PET-OMat-S (machine-learned potential) predicts that Zn2Pd3Nb (space group #123) has a C44 of 86.04 GPa, a Voigt-Reuss-Hill Poisson ratio ν_VRH of 0.319, a polycrystalline longitudinal elastic wave velocity vl of 4.908 km s⁻¹, a polycrystalline transverse sound velocity of 2.532 km s⁻¹ and a Debye temperature (elastic) of 341.2 K.
SevenNet-l3i5 (machine-learned potential) gives RuPbBaGe2 (space group #107) a C44 of 15.94 GPa, a Voigt-Reuss-Hill Poisson ratio ν_VRH of 0.383, a polycrystalline longitudinal elastic wave velocity vl of 3.389 km s⁻¹, a polycrystalline transverse sound velocity of 1.477 km s⁻¹ and a Debye temperature (elastic) of 170.5 K.
vdW-DF-cx predicts that AlHgSbSe (space group #160) has a C44 of 18.94 GPa, a Voigt-Reuss-Hill Poisson ratio ν_VRH of 0.326, a polycrystalline longitudinal elastic wave velocity vl of 3.625 km s⁻¹, a polycrystalline transverse sound velocity of 1.843 km s⁻¹ and a Debye temperature (elastic) of 198.9 K.
SevenNet-0 (machine-learned potential) gives CuUP2 (space group #129) a C44 of 42.86 GPa, a Voigt-Reuss-Hill Poisson ratio ν_VRH of 0.328, a polycrystalline longitudinal elastic wave velocity vl of 4.106 km s⁻¹, a polycrystalline transverse sound velocity of 2.077 km s⁻¹ and a Debye temperature (elastic) of 272.0 K.
PET-OMat-S (machine-learned potential) predicts that Cu2GdGe2 (space group #139) has a C44 of 56.69 GPa, a Voigt-Reuss-Hill Poisson ratio ν_VRH of 0.272, a polycrystalline longitudinal elastic wave velocity vl of 4.467 km s⁻¹, a polycrystalline transverse sound velocity of 2.501 km s⁻¹ and a Debye temperature (elastic) of 320.6 K.
MACE-MPA-0 (machine-learned potential) predicts that Ga2Sc5C3 (space group #166) has a C44 of 52.09 GPa, a Voigt-Reuss-Hill Poisson ratio ν_VRH of 0.231, a polycrystalline longitudinal elastic wave velocity vl of 6.042 km s⁻¹, a polycrystalline transverse sound velocity of 3.576 km s⁻¹ and a Debye temperature (elastic) of 466.2 K.
PET-OMAD-S (machine-learned potential) gives Ir4Rh4Zn4Al3Ge (space group P-42m) a C44 of 112.5 GPa, a Voigt-Reuss-Hill Poisson ratio ν_VRH of 0.298, a polycrystalline longitudinal elastic wave velocity vl of 5.203 km s⁻¹, a polycrystalline transverse sound velocity of 2.790 km s⁻¹ and a Debye temperature (elastic) of 392.0 K.
MACE-MPA-0 (machine-learned potential) predicts that La2P (space group #139) has a C44 of 30.58 GPa, a Voigt-Reuss-Hill Poisson ratio ν_VRH of 0.268, a polycrystalline longitudinal elastic wave velocity vl of 4.154 km s⁻¹, a polycrystalline transverse sound velocity of 2.337 km s⁻¹ and a Debye temperature (elastic) of 258.7 K.